crystal  space group  theory  result
intermetallic Hf₂ZrCo₃  Cmmm, no. 65  DFT-r2SCAN  average interband ε₂ between 800 and 2500 nm 18
Ce2SnS5  Pbam  DFT-r2SCAN  number of electrons in occupied 3p states per S atom 4.6; centre of gravity of the occupied S 3p states with respect to the Fermi energy -3.23 eV
intermetallic Y₃CoBi  P2₁/m, no. 11  r2SCAN+rVV10  elastic tensor component C11 109 GPa; elastic tensor component C12 48.0 GPa; elastic tensor component C13 39.6 GPa; elastic tensor component C22 89.8 GPa; elastic tensor component C23 47.9 GPa; elastic tensor component C33 106 GPa
La₃O₃(AsO₄)  C2/m, no. 12  DFT-r2SCAN  volume per atom 16.8 Å^3/atom
NaNb₁₃O₃₃ (sodium niobium oxide)  C2/m, no. 12  DFT-r2SCAN  mh* (∥ b) 2.5 m0
Sc2CuGe2  P4/mbm  DFT-r2SCAN  enthalpy of formation -0.69 eV/atom
CoSb₂Se₄  C2/m, no. 12  r2SCAN+rVV10  in-plane electron mass 13 m0; electron DOS mass mde 6.9 m0; CB effective density of states at 300 K 4.5e+20 cm⁻³; energy of the next same-spin conduction band above the lowest conduction band 0.13 eV; effective mass (holes) 0.62 m0; effective hole mass in the layer plane 0.44 m0
EuMn₂Sb₂ (europium manganese antimonide)  P3̄m1, no. 164  r2SCAN+rVV10  total magnetic moment per atom 1.40 Bohr magnetons per atom